DFT results

When antifluorite Na2Se is calculated with PBE (remark: doubtful: it includes the strain energy of another functional's geometry), the formation energy per atom is -1.06 eV per atom. In experiments on it, the formation enthalpy is -341.4 kJ/mol, or -1.179 eV/atom (298 K).

We ran PBE on wurtzite ZnS (remark: doubtful: it includes the strain energy of another functional's geometry) and found that its formation energy per atom is -0.86 eV per atom. When ZnS (sphalerite, F-43m) is measured, the formation enthalpy is -205.98 kJ/mol, or -1.0674 eV/atom (298.15 K).

We ran PBE on Cu2NBr in C2, monoclinic (remark: doubtful: it includes the strain energy of another functional's geometry) and found that its formation energy per atom is 0.49 eV per atom.

We ran r2SCAN+SOC on HfNb5N6 in P-31m (remark: doubtful: it includes the strain energy of another functional's geometry) and found that its formation energy per atom is -1.18 eV per atom.